Formula, Symmetry, Case, experiment, Theory, Remark, Result
ordered Sn₀.₅Si₀.₁₂₅Ge₀.₃₇₅, R3m, -, -, PET-OMat-S (machine-learned potential), -, lowest optical-branch frequency at the BZ center (negative for an imaginary mode) 21.84 1/cm
Bi1 Rh1 Se1, P2₁3, at 10 GPa, -, PBEsol+DMFT, -, maximum long-time d-shell magnetic moment in the paramagnetic phase 0.000 Bohr magnetons; largest instantaneous d-shell magnetic moment 1.148 Bohr magnetons
Ca1 Co1 Ge1 Si2, I4mm, -, -, mBEEF, -, electronic DOS in a window of about ±0.2 eV centered on the Fermi energy 0.386 states/eV per atom
Ag1 Cl3 Na2, Immm, +2% biaxial strain in the (001) plane, -, DFT-PBEsol, -, computed Eg^dir 2.722 eV
S5 Te1 Zn6, Cm, +2% uniaxial strain along [010], -, PET-OMat-S (machine-learned potential), without LO-TO splitting, highest-frequency Γ mode without LO–TO splitting 318 1/cm
ordered SiS₀.₅Te₁.₅, Cm, -, -, HSE06+D3(BJ), -, computed Eg^dir 1.344 eV; orientationally averaged effective hole mass (harmonic average) 0.988 m0
zinc molybdate (ZnMoO₄), P2₁/c, -, -, DFT-PBEsol, -, direction-averaged n(0) 1.556
hafnium oxide (HfO₂), P4₂/nmc, -, "HfO2 (phase not stated): electronic permittivity = 4 (refractive index squared), refractive index = 1.95 (infrared)", DFT-PBEsol, -, mean high-frequency relative permittivity 5.180; direction-averaged n(0) 2.276; Δn (ne − no) -0.111
Ta5Ru, C2/m, -, -, BEEF-vdW, -, electronic DOS in a window of about ±0.2 eV centered on the Fermi energy 0.729 states/eV per atom
Au1 C1 Nb2, R3̄m, +0.5% biaxial strain in the (10-10) plane, -, MACE-MPA-0 (machine-learned potential), without LO-TO splitting, highest-frequency Γ mode without LO–TO splitting 453 1/cm
Rb4PI, R-3m, -, -, DFT-r2SCAN, -, lowest optical-branch frequency at the BZ center (negative for an imaginary mode) 32.96 1/cm
CO2, Pna21, -, "CO2 (Pa-3): Debye temperature = 151.8 K (calorimetric, low-temperature limit)", DFT-r2SCAN, -, θD from the mean sound velocity 1100 K
Ti4PtLi, P4/mmm, -, -, r²SCAN+SOC, -, computed VBM–CBM gap 0.00 eV
Cs2 Se3 Ti1, Cmcm, -, -, MACE-MPA-0+D3(BJ) (machine-learned potential), -, bulk modulus B 23 GPa
S4 Sn1 Ti1, P3̄m1, -, -, PBEsol+DMFT, -, maximum long-time d-shell magnetic moment in the paramagnetic phase 0.044 Bohr magnetons; largest instantaneous d-shell magnetic moment 1.422 Bohr magnetons
AgAuGa4, P4/mmm, -, -, DFT-r2SCAN, doubtful: two programs disagree under PBEsol, c-axis lattice parameter 6.201 Å